monoclinic Mo2MgO7 [P21/c, No. 14], interstitial cobalt atom | r2SCAN meta-GGA | binding energy of a single interstitial Co atom: -2.07 eV | excess volume of the cell with one added Co atom over the pristine cell: -6.1 Å3 | net spin moment change of the simulation cell after inserting one cobalt atom: 1 μB
L10 PtCo, interstitial cobalt | r2SCAN meta-GGA (remark: with the framework broken) | binding energy of a single interstitial Co atom: -2.34 eV